Sr2TiRuO6 (strontium titanium ruthenium oxide) in P4/mmm, Ba_Sr defect, 1 out of 8; PET-MAD-S 1.6 (machine-learned potential); ΔE_sub: 0.19 eV
Ga2NP in P3m1, (11-20) surface, 3.6 Å film; MACE-MPA-0 (machine-learned potential); surface energy: 0.32 J m-2
BaSr2PbO in P4/mmm; GGA-PBEsol; ΔHf: -1.47 eV atom⁻¹
sulphotsumoite (Bi3Te2S), B_S defect, dopant: B, 25%; PBE+D3(BJ); cell parameter a: 4.263 Å; c: 23.28 Å; average bond length at the dopant site (3 nearest neighbors): 2.510 Å; ΔV/V (per-atom volumes): -1.832 %